DFT results

Q: What does rev-vdW-DF2 give for a 4-atom Ti nanocluster on β-Si3N4(10-10) whose surface holds 4.5 NH2 and 4.5 NH per nm² (unreacted adsorbed state) (remark: the same calculation in r2SCAN+rVV10 missed its lab check; may include a change of the surface itself; rests on an intact structure that is metastable against reacting with the surface; the flat form isn't level)?
A: The E(heaped or upright) − E(flat-lying) is -0.09 eV.